First-principles data

formula & case & functional & remark & E_B(Cr 2p3/2) (adsorbate-free surface E_vac = 0, calibrated to one experimental line) [eV] \\
\hline
hydroxylated monoclinic HfO2(-111), with 2.3 terminal OH and 2.3 bridging OH per nm² & Cr atom (in C5CrO5; bonded to 5 C, and to O of the surface) of the adsorbed product of the step Cr(CO)6 → Cr(CO)5* + CO, coverage 0.76 per nm² & HSE06 ΔSCF on r2SCAN+rVV10 geometries & its lab check passed, but had no case like this; its calibration, in a metal, may not carry over; the product may have lower forms; less sure for a transition metal in a compound & 580.41 \\